DFT results

CsTcF5 (Pmc21) was studied in r2SCAN shifted to the HSE06 gap, where its onset of direct absorption at 1 per μm equals 4.23 eV, its calculated onset above band gap equals 0.00 eV, its onset of direct absorption at 10 per μm equals 4.49 eV, its direct absorption at 589 nm equals 0.00 per μm and its efficiency of an ideal solar cell 0.5 μm thick by direct absorption equals 0.0 %.
trigonal Cs3AmSb2O6 (P-3m1) was studied in r2SCAN shifted to the HSE06 gap, where its onset of direct absorption at 1 per μm equals 3.08 eV, its calculated onset above band gap equals 0.16 eV, its onset of direct absorption at 10 per μm equals 3.11 eV, its direct absorption at 589 nm equals 0.00 per μm and its efficiency of an ideal solar cell 0.5 μm thick by direct absorption equals 1.6 %.
rhombohedral ordered Rb0.5Li0.5HgCl3 (R-3) was studied in r2SCAN+rVV10 shifted to the HSE06 gap, where its onset of direct absorption at 1 per μm equals 4.32 eV, its calculated onset above band gap equals 0.44 eV, its onset of direct absorption at 10 per μm equals 4.78 eV, its direct absorption at 589 nm equals 0.00 per μm and its efficiency of an ideal solar cell 0.5 μm thick by direct absorption equals 0.0 %.
monoclinic C9H11Cl2NO2 (C2/m) was studied in r2SCAN+rVV10 shifted to the HSE06 gap, where its onset of direct absorption at 1 per μm equals 6.27 eV, its calculated onset above band gap equals 0.11 eV, its onset of direct absorption at 10 per μm equals 6.90 eV, its direct absorption at 589 nm equals 0.00 per μm and its efficiency of an ideal solar cell 0.5 μm thick by direct absorption equals 0.0 %.
tetragonal magnesium chromium vanadium oxide (Mg30CrVO32) (P4/mmm) was studied in r2SCAN+U shifted to the HSE06 gap, where its onset of direct absorption at 1 per μm equals 5.48 eV, its calculated onset above band gap equals 2.69 eV, its onset of direct absorption at 10 per μm equals 5.55 eV, its direct absorption at 589 nm equals 0.00 per μm and its efficiency of an ideal solar cell 0.5 μm thick by direct absorption equals 0.2 %.
baylissite (K2Mg(CO3)2·4H2O) was studied in r2SCAN+rVV10 shifted to the HSE06 gap, where its onset of direct absorption at 1 per μm equals 7.87 eV, its calculated onset above band gap equals 1.08 eV, its onset of direct absorption at 10 per μm equals 8.65 eV, its direct absorption at 589 nm equals 0.00 per μm and its efficiency of an ideal solar cell 0.5 μm thick by direct absorption equals 0.0 %.
Within r2SCAN shifted to the HSE06 gap, tetragonal strontium sulfate (I41/a) is found to have an onset of direct absorption at 1 per μm of 8.63 eV, a calculated onset above band gap of 0.66 eV, an onset of direct absorption at 10 per μm of 8.86 eV, a direct absorption at 589 nm of 0.00 per μm and an efficiency of an ideal solar cell 0.5 μm thick by direct absorption of 0.0 %.
monoclinic Fr5BrF4 (C2/m) was studied in r2SCAN+rVV10 shifted to the HSE06 gap, where its onset of direct absorption at 1 per μm equals 5.47 eV, its calculated onset above band gap equals 0.38 eV, its onset of direct absorption at 10 per μm equals 6.60 eV, its direct absorption at 589 nm equals 0.00 per μm and its efficiency of an ideal solar cell 0.5 μm thick by direct absorption equals 0.0 %.
Within r2SCAN+rVV10 shifted to the HSE06 gap, BaSrMgSe3 (Pnma) is found to have an onset of direct absorption at 1 per μm of 3.46 eV, a calculated onset above band gap of 0.43 eV, an onset of direct absorption at 10 per μm of 3.92 eV, a direct absorption at 589 nm of 0.00 per μm and an efficiency of an ideal solar cell 0.5 μm thick by direct absorption of 1.4 %.
Within r2SCAN shifted to the HSE06 gap, triclinic Mg3Te4O11 (P-1) is found to have an onset of direct absorption at 1 per μm of 4.30 eV, a calculated onset above band gap of 0.13 eV, an onset of direct absorption at 10 per μm of 4.55 eV, a direct absorption at 589 nm of 0.00 per μm and an efficiency of an ideal solar cell 0.5 μm thick by direct absorption of 0.0 %.
triclinic C8H8N2O3 (P-1) was studied in r2SCAN+rVV10 shifted to the HSE06 gap, where its onset of direct absorption at 1 per μm equals 4.13 eV, its calculated onset above band gap equals 0.20 eV, its onset of direct absorption at 10 per μm equals 4.16 eV, its direct absorption at 589 nm equals 0.00 per μm and its efficiency of an ideal solar cell 0.5 μm thick by direct absorption equals 0.0 %.
Within r2SCAN+rVV10 shifted to the HSE06 gap, triclinic C4H10Cl3N2O2U (P-1) is found to have an onset of direct absorption at 1 per μm of 3.10 eV, a calculated onset above band gap of 0.01 eV, an onset of direct absorption at 10 per μm of 3.78 eV, a direct absorption at 589 nm of 0.00 per μm and an efficiency of an ideal solar cell 0.5 μm thick by direct absorption of 2.9 %.
monoclinic cesium terbium erbium selenide (Cs3TbEr2Se6) (C2/m) was studied in r2SCAN+rVV10 shifted to the HSE06 gap (remark: 4f levels left out), where its onset of direct absorption at 1 per μm equals 3.35 eV, its calculated onset above band gap equals 0.78 eV, its onset of direct absorption at 10 per μm equals 3.43 eV, its direct absorption at 589 nm equals 0.00 per μm and its efficiency of an ideal solar cell 0.5 μm thick by direct absorption equals 1.5 %.
rhombohedral sodium thallium scandium fluoride (NaTl2Sc3F12) (R-3m) was studied in r2SCAN shifted to the HSE06 gap, where its onset of direct absorption at 1 per μm equals 6.62 eV, its calculated onset above band gap equals 0.10 eV, its onset of direct absorption at 10 per μm equals 6.83 eV, its direct absorption at 589 nm equals 0.00 per μm and its efficiency of an ideal solar cell 0.5 μm thick by direct absorption equals 0.0 %.
monoclinic CuHP2O6 (C2/c) was studied in r2SCAN+rVV10 shifted to the HSE06 gap, where its onset of direct absorption at 1 per μm equals 4.20 eV, its calculated onset above band gap equals 0.39 eV, its onset of direct absorption at 10 per μm equals 5.15 eV, its direct absorption at 589 nm equals 0.00 per μm and its efficiency of an ideal solar cell 0.5 μm thick by direct absorption equals 0.0 %.
monoclinic TlSc(SeO4)2 (C2/m) was studied in r2SCAN shifted to the HSE06 gap, where its onset of direct absorption at 1 per μm equals 5.35 eV, its calculated onset above band gap equals 0.25 eV, its onset of direct absorption at 10 per μm equals 6.17 eV, its direct absorption at 589 nm equals 0.00 per μm and its efficiency of an ideal solar cell 0.5 μm thick by direct absorption equals 0.0 %.
Within r2SCAN+U shifted to the HSE06 gap, triclinic MgMn2(PO4)2F2 (P1) is found to have an onset of direct absorption at 1 per μm of 3.26 eV, a calculated onset above band gap of 0.19 eV, an onset of direct absorption at 10 per μm of 3.78 eV, a direct absorption at 589 nm of 0.00 per μm and an efficiency of an ideal solar cell 0.5 μm thick by direct absorption of 2.6 %.
triclinic C18H34Ge4S2 (P-1) was studied in r2SCAN+rVV10 shifted to the HSE06 gap, where its onset of direct absorption at 1 per μm equals 3.25 eV, its calculated onset above band gap equals 0.08 eV, its onset of direct absorption at 10 per μm equals 3.25 eV, its direct absorption at 589 nm equals 0.00 per μm and its efficiency of an ideal solar cell 0.5 μm thick by direct absorption equals 2.0 %.
Within r2SCAN+rVV10 shifted to the HSE06 gap, CsLi2HoI6 (R-3) (remark: 4f levels left out) is found to have an onset of direct absorption at 1 per μm of 4.59 eV, a calculated onset above band gap of 0.23 eV, an onset of direct absorption at 10 per μm of 4.70 eV, a direct absorption at 589 nm of 0.00 per μm and an efficiency of an ideal solar cell 0.5 μm thick by direct absorption of 0.0 %.
Within r2SCAN shifted to the HSE06 gap, trigonal cesium rubidium titanium fluoride (CsRbTiF6) (P312) is found to have an onset of direct absorption at 1 per μm of 7.28 eV, a calculated onset above band gap of 0.05 eV, an onset of direct absorption at 10 per μm of 7.63 eV, a direct absorption at 589 nm of 0.00 per μm and an efficiency of an ideal solar cell 0.5 μm thick by direct absorption of 0.0 %.
orthorhombic rubidium lithium aluminum oxide (Rb2Li3AlO4) (Ibam) was studied in r2SCAN shifted to the HSE06 gap, where its onset of direct absorption at 1 per μm equals 6.26 eV, its calculated onset above band gap equals 0.53 eV, its onset of direct absorption at 10 per μm equals 6.92 eV, its direct absorption at 589 nm equals 0.00 per μm and its efficiency of an ideal solar cell 0.5 μm thick by direct absorption equals 0.0 %.
Within r2SCAN shifted to the HSE06 gap, orthorhombic LiSi2BO6 (Ibam) is found to have an onset of direct absorption at 1 per μm of 8.82 eV, a calculated onset above band gap of 1.60 eV, an onset of direct absorption at 10 per μm of 9.39 eV, a direct absorption at 589 nm of 0.00 per μm and an efficiency of an ideal solar cell 0.5 μm thick by direct absorption of 0.0 %.
monoclinic lanthanum zinc vanadium oxide (La2ZnVO6) (P21/c) was studied in r2SCAN+U shifted to the HSE06 gap, where its onset of direct absorption at 1 per μm equals 3.07 eV, its calculated onset above band gap equals 0.18 eV, its onset of direct absorption at 10 per μm equals 4.38 eV, its direct absorption at 589 nm equals 0.00 per μm and its efficiency of an ideal solar cell 0.5 μm thick by direct absorption equals 1.6 %.
CsLiPtBr6 (P312) was studied in r2SCAN+rVV10 shifted to the HSE06 gap, where its onset of direct absorption at 1 per μm equals 2.87 eV, its calculated onset above band gap equals 0.02 eV, its onset of direct absorption at 10 per μm equals 2.97 eV, its direct absorption at 589 nm equals 0.00 per μm and its efficiency of an ideal solar cell 0.5 μm thick by direct absorption equals 6.2 %.